Computed values

| crystal | symmetry | system | method | calculated direct band gap [eV] |
|---|---|---|---|---|
| ordered CdS0.5Se0.5 | P3m1 | uniaxial [0001] strain of +3% | DFT-HSE06 | 1.214 |